Calculated properties

r2SCAN run on Cu (fcc) sigma-7 (321)[-111] symmetric tilt grain boundary with Ti solute, Cu substitutional site, 3.4 Å off the boundary plane, 1 solute/0.96 nm² (remark: this method missed its lab check) finished: energy change on moving the solute from a substitutional site in bulk Cu to the segregation site = -0.21 eV